Computed values

α-Si3N4, P_N, 6c site, 3-fold coordinated by silicon, average site–Si distance 1.73 Å by DD-RSH-CAM => minimum P–Si interatomic distance in charge state +1 2.11 Å, off-center displacement of P (charge state +1) 0.50 Å, minimum P–Si interatomic distance in charge state 0 2.09 Å, off-center displacement of P (charge state 0) 0.65 Å, minimum P–Si interatomic distance in charge state -2 2.09 Å, off-center displacement of P (charge state -2) 0.50 Å
β-MoSi2 (P6222), interstitial P by HSE06 (remark: this charge state isn't settled) => minimum P–Si interatomic distance in charge state -3 2.05 Å